DFT results

With r²SCAN+U, we obtain for Fr$_3$CrF$_6$ (Fm-3m) an E$_{VBM}$ − E$_{VBM}$(opposite spin) of 2.32 eV and a fully spin-polarised energy range at the bottom of the conduction band of 0.16 eV.
With r²SCAN+U, we obtain for K$_2$Mn$_2$CrO$_6$ (C2) an E$_{VBM}$ − E$_{VBM}$(opposite spin) of 0.47 eV and a fully spin-polarised energy range at the bottom of the conduction band of 0.14 eV.
Calculations on Ruddlesden–Popper Na$_2$Gd$_2$Ti$_3$O$_{10}$ with HSE06 yield a calculated smallest valence-to-conduction band separation at the same k-point of 3.67 eV.
With r2SCAN, we obtain for ScHfIrZn (F-43m) a DOS(E$_F$) of 0.39 per eV per atom.
With r2SCAN, we obtain for NiCuH (P4/mmm) a V/N of 8.0 A^3/atom.
Calculations on Sc$_2$Rh$_5$B$_2$Sb (P4/mbm) with r2SCAN yield an interband contribution to ε$_2$ at 3 eV of 16 and an interband contribution to ε$_2$ at 5 eV of 12.
With r2SCAN, we obtain for V2Mo3Cr (Cmmm) a R(450 nm) of 58 %, a R(550 nm) of 61 %, a R(633 nm) of 61 % and a R(650 nm) of 61 %.
Calculations on BaFeN$_3$ (C2/m) with r2SCAN yield an ω$_p$ of 1.32 eV, a root-mean-square Fermi velocity of 2.57 ×10⁵ m/s, an electrical resistivity times electron MFP of 75.3 ×10⁻¹⁶ Ω m², a plasma frequency along the direction where it is lowest of 0.42 eV, a maximum Drude plasma frequency of 2.15 eV and a resistivity × MFP along the best axis of 29.8 ×10⁻¹⁶ Ω m².